Crystal, Case, Theory, Remark, BE(Mo 3d5/2) relative to the Fermi edge with single-line experimental calibration [eV], ΔBE(Mo 3d5/2) vs. the substrate peak [eV], ΔBE_initial(Mo 3d5/2) vs. substrate peak [eV], Screening component of the substrate-referenced molybdenum 3d5/2 binding-energy shift [eV]
"Mo(110), with half a layer of O in threefold hollows (2×1)", "surface Mo atom (bonded to O and 10 Mo, and to O of the adsorbate; 1.1 Å below the adsorbate-free surface's top heavy atom) beside reacted CF3COOH (split into C2F3O2 (on Mo) and H (on Mo)), coverage 0.89 per nm²", r2SCAN ΔSCF on r2SCAN+rVV10 geometries, "its lab check passed, but had no case like this; other products may be lower", 228.24, 0.34, 0.45, -0.11